Calculated properties

G0W0@r2SCAN, before the exciton run on monoclinic NiAs2S4 [P21/c] finished: calculated G0W0 band gap without excitonic effects = 1.25 eV
G0W0@r2SCAN, before the exciton run on BaPdP2O7 [C2/m] finished: calculated G0W0 band gap without excitonic effects = 4.51 eV
G0W0@r2SCAN, before the exciton run on triclinic NaAsP2S6 [P1] finished: calculated G0W0 band gap without excitonic effects = 2.96 eV
G0W0@r2SCAN, before the exciton run on 3C-SiC finished: calculated G0W0 band gap without excitonic effects = 2.57 eV